Crystal & Space group & Case & Method & Remark & CBM depth below vacuum [eV] \\
\hline
ScSbSeTe$_{2}$ & R3m & atomically thin sheet, 1-layer-thick film & DFT (PBE) & doubtful & 4.80 \\
InCu$_{3}$O$_{2}$ & P2 & (100) surface, 4.6 Å thick layer & PBE+U & - & 3.29 \\
MgTe & - & (10-10) film, about 12 Å thick, with S for the outermost Te & PBE+D3+SOC & - & 3.22 \\
Ba$_{3}$P$_{4}$ & Fdd2 & (010) surface, 18.3 Å thick layer & PBE+D4 & - & 2.24 \\